DFT results

At the DFT (r2SCAN) level, cubic calcium nickel germanide Ca₃Ni₄Ge₄ in I-43m shows an elongation of the equilibrium shape of 1, a flatness of the equilibrium shape of 1, a mean surface energy of the equilibrium shape of 1.21 J/m², a formation energy of a 5 nm particle of -0.412 eV per atom, a sphericity of the equilibrium shape of 0.98 and a share of the equilibrium shape on {100} of 1 %.
According to r²SCAN+rVV10, hexagonal scandium fluoride ScF₃ in P6/mmm (remark: with most of the surface rearranged) has an elongation of the equilibrium shape of 2.139, a flatness of the equilibrium shape of 1, a share of the equilibrium shape on its main form of face of 80 %, a mean surface energy of the equilibrium shape of 0.46 J/m², a formation energy of a 5 nm particle of -4.184 eV per atom and a sphericity of the equilibrium shape of 0.81.
At the DFT (r2SCAN) level, tetragonal intermetallic Zr₄MnCu in P4/mcc shows an elongation of the equilibrium shape of 1.015 and a flatness of the equilibrium shape of 1.
At the DFT (r2SCAN) level, MgNi3B2 in P6422 shows an elongation of the equilibrium shape of 1.17, a flatness of the equilibrium shape of 1, a share of the equilibrium shape on its main form of face of 40 %, a mean surface energy of the equilibrium shape of 2.253 J/m², a formation energy of a 5 nm particle of -0.220 eV per atom and a sphericity of the equilibrium shape of 0.96.